DFT results

When InCu3O2 (R-3m) is calculated with PBE+D3(BJ) (remark: doubtful: it includes the strain energy of another functional's geometry), the ΔHf is -0.37 eV atom⁻¹.
When InGaAl6As8 (P1) is calculated with MACE-MPA-0+D3(BJ) (machine-learned potential), the ΔHf is -0.37 eV atom⁻¹.
When GeSi2C2Sn (P3m1) is calculated with GGA-PBEsol, the ΔHf is 0.47 eV atom⁻¹.
When a two-dimensional (2D) nanosheet of monoclinic In3Ga3Se4Te2 (Cm) (number of layers: 1) is calculated with PET-MAD-S 1.6+D3(BJ) (machine-learned potential), the ΔHf is -0.53 eV atom⁻¹.